First-principles data

Crystal & System & Theory & Remark & Result \\
\hline
SiMe3(OMe) adsorbed on Si(100)-(2×1), with one Cl on each dimer atom & non-dissociative adsorption, θ = 0.85 nm⁻² & CCSD(T)-corrected RPA+rSE//r2SCAN+rVV10 & not checked against measurements & adsorption energy (negative if bound) -0.36 eV \\
Si-terminated NbSi2(10-12) slab with adsorbed cyclo[CH2CH2CH2CHCH] & - & optB88-vdW//rev-vdW-DF2 & the same calculation in rev-vdW-DF2 missed its lab check & adsorption energy E_ads (negative = bound) -1.08 eV; ΔE_form (ref. CH4(g) and H2(g)) 3.72 eV \\
SiMe3F adsorbed on bare NiAl(110) & non-dissociative adsorption, θ = 1.08 nm⁻² & r2SCAN+rVV10 & this method missed its lab check & adsorption energy (negative if bound) -0.48 eV \\
NH3 on the dehydroxylated, siloxane-bridged α-quartz SiO2(0001) surface & non-dissociative adsorption, θ = 0.70 nm⁻² & RPBE-D3//r2SCAN+rVV10 & not checked against measurements & adsorption energy (negative if bound) -0.16 eV \\
hexafluorobutadiene adsorbed on bare Pt(111) & non-dissociative adsorption, θ = 0.94 nm⁻² & rev-vdW-DF2 & the same calculation in r2SCAN+rVV10 missed its lab check & adsorption energy (negative if bound) -2.86 eV \\
HfCl4 adsorbed on chlorinated α-Al2O3(0001), with 5.1 terminal Cl and 5.1 bridging OH per nm² & non-dissociative adsorption, θ = 0.73 nm⁻² & RPBE-D3//r2SCAN+rVV10 & not checked against measurements & adsorption energy (negative if bound) -0.07 eV \\
EtOH adsorbed on hydroxylated wurtzite ZnO(0001), with 5.6 bridging OH per nm² & coverage 0.92 per nm², intact & RPBE-D3//r2SCAN+rVV10 & not checked against measurements; the slab has an unscreened polarization field; at best metastable, as a reacted form is lower in r2SCAN+rVV10; a bond of the surface opens & adsorption energy (negative if bound) -1.36 eV \\
CF4 on β-Si3N4(0001) with surface coverages of 6.0 OH/nm² and 6.0 NH/nm² & non-dissociative adsorption, θ = 0.67 nm⁻² & rev-vdW-DF2//r2SCAN+rVV10 & not checked against measurements; the surface is metastable, as it has a lower form & adsorption energy (negative if bound) -0.19 eV \\
SiH4 adsorbed on the clean anatase TiO2(001) surface & non-dissociative adsorption, θ = 0.78 nm⁻² & r2SCAN+rVV10 & not checked against measurements; the real surface's reconstruction is left out; at best metastable, as a reacted form is lower in r2SCAN+rVV10 & adsorption energy (negative if bound) -1.27 eV \\
HfI4 on a clean germanium (100) surface, p(2×2) reconstruction with asymmetric (buckled) dimers & non-dissociative adsorption, θ = 0.78 nm⁻² & r2SCAN+rVV10 & this method missed its lab check & adsorption energy (negative if bound) -1.97 eV \\
TiN(111) with 1 ML NH on the next N sites and adsorbed HCl & non-dissociative adsorption, θ = 1.08 nm⁻² & vdW-DF2 & not checked against measurements; an idealized termination; at best metastable, as a reacted form is lower in r2SCAN+rVV10 & adsorption energy (negative if bound) -0.26 eV \\
Al(N(CH3)2)2(iPr-amd) adsorbed on Al-terminated θ-CuAl2(001) & iPr-amd: N,N'-diisopropylacetamidinate & optB88-vdW//rev-vdW-DF2 & the same calculation in rev-vdW-DF2 missed its lab check & adsorption energy E_ads (negative = bound) -2.35 eV; formation energy relative to Al(s), CH4(g), NH3(g) and H2(g) 5.97 eV \\